DFT results

Calculations on Ca2IrSb2 (C2/m) with r2SCAN+rVV10 yield a mean ε2 over 800–2500 nm (interband only, no Drude term) of 18.

Calculations on Ag2PSe5 (No. 1) with r2SCAN+rVV10 yield a bulk modulus K of 30 GPa.

Calculations on RhP3 (rhodium triphosphide) (No. 204) with r2SCAN yield an average Bader volume per Rh atom of 15.7 Å3 and an average Bader volume per P atom of 16.2 Å3.

Calculations on Sr2Ag3Al4Si (P-4m2) with r2SCAN yield a bare intraband plasma frequency ħω_p of 4.88 eV, a minimum unscreened plasma energy over polarizations of 3.46 eV, a lowest volume plasmon energy Ep of 12.24 eV, a LSPR quality factor −ε′/ε″ (λ = 633 nm) of 0.22, a solar absorptance αs (opaque) of 36 % and a visible light transmittance of a 10 nm film of 28 %.

Calculations on Au3Mn2 (No. 139) with r2SCAN yield a modulus of rigidity (G) of 34.9 GPa, a Young modulus of 95.9 GPa, a Poisson's ratio (μ) of 0.37, a D_calc of 14 g/cm³, an incompressibility K of 126 GPa and a universal anisotropy index (5G_V/GR + KV/KR − 6) of 8.6.

With r2SCAN, we obtain for VInCa2O6 (No. 14) a formation energy from the elements of -2.71 eV per atom.

With r2SCAN+U, we obtain for LaFe3(BO3)4 (R32) a n(B 2p) per atom summed over filled states of 1.0, a DOS-weighted average of E − E_VBM over occupied B 2p states of -4.77 eV, a n(O 2p) per atom summed over filled states of 5.0 and a DOS-weighted average of E − E_VBM over occupied O 2p states of -3.17 eV.

Calculations on C18H16CuNa2O16 (No. 2) with r2SCAN+rVV10 yield a H–O nearest-neighbor distance of 0.97 angstrom, a H–C nearest-neighbor distance of 1.08 angstrom, a C–O nearest-neighbor distance of 1.22 angstrom, a C–C nearest-neighbor distance of 1.38 angstrom, a Cu–O nearest-neighbor distance of 1.95 angstrom and a Na–O nearest-neighbor distance of 2.38 angstrom.

With r2SCAN+rVV10, we obtain for NbZrTe4 (No. 10) an ωp of 3.27 eV, a Fermi velocity vF (rms) of 4.67 ×10⁵ m/s, a ρλ of 22.6 ×10⁻¹⁶ Ω m², an ωp,min of 1.64 eV, a maximum plasma energy ħω_p of 3.95 eV and a product of resistivity and electron mean free path along the most favourable axis of 16.3 ×10⁻¹⁶ Ω m².

With r2SCAN, we obtain for K2CuCl2F2 (Cmce) a hole mass parallel to the c-axis of 3.5 m₀, a b-axis hole effective mass of 3.9 m₀ and a mh* along a of 20 m₀.

Calculations on BiAu2Sc2 (No. 127) with r2SCAN yield a volume of 21.4 Å3/atom.

With r2SCAN, we obtain for Ti4InSe8 (No. 216) a Ti–Se nearest-neighbor distance of 2.51 angstrom and an In–Se nearest-neighbor distance of 2.57 angstrom.

With r2SCAN, we obtain for Th9PaO20 (P-1) a formation energy from the elements of -4.15 eV per atom.

With r2SCAN with spin–orbit coupling, we obtain for Ga5Y3SiO14 (No. 143) a spin-orbit-induced spin splitting in the valence band of 1 meV and a conduction-band spin splitting Δc of 0.00 meV.

Calculations on Rh2RuV3 (No. 65) with r2SCAN yield a V–Ru nearest-neighbor distance of 2.60 angstrom and a V–Rh nearest-neighbor distance of 2.62 angstrom.

Calculations on RaCuCmO2(BO3) (No. 100) with r2SCAN+U yield a volume of 13.1 Å3/atom.

With r2SCAN, we obtain for ZnCa (No. 62) an absolute value of the nuclear quadrupole coupling constant of zinc of 11.1 MHz and a highest ν_NQR(Zn) of 3.17 MHz.

Calculations on Bi3InTe4 (I4/mmm) with r2SCAN+rVV10 yield a n(In 5p) per atom summed over filled states of 1.5, a n(Te 5s) per atom summed over filled states of 1.8, an occupied Te 5s band centre relative to EF of -11.69 eV, a n(Te 5p) per atom summed over filled states of 4.2 and an occupied Te 5p band centre relative to EF of -3.37 eV.

Calculations on AgPtCa (No. 63) with r2SCAN yield a theoretical band gap including spin-orbit coupling of 0.00 eV.

With r2SCAN, we obtain for Ba3NiSn4 (Pmmn) a volume of 33.0 Å3/atom.

With r2SCAN+rVV10, we obtain for Rh2AgF12 (No. 2) a ratio of bulk modulus to shear modulus of 2.24, a longitudinal speed of sound of 2.90 km/s, a shear sound velocity of 1.53 km/s, a vm of 1.72 km/s, a Debye temp. of 217 K and a κph,min of 0.60 W/mK.

Calculations on Ca4PCl5 (No. 12) with r2SCAN+rVV10 yield a Vzz at the P nucleus of 0.54 ×10²¹ V/m² and a (Vxx − Vyy)/Vzz at the P site of 0.92.

With HSE06, we obtain for Ba2CmTiO6 (Fm-3m) a theoretical bandgap energy of 0.59 eV.

Calculations on W5VNb4 (No. 123) with r2SCAN yield an average Bader volume per Nb atom of 14.2 Å3, an average Bader volume per V atom of 10.7 Å3 and an average Bader volume per W atom of 19.2 Å3.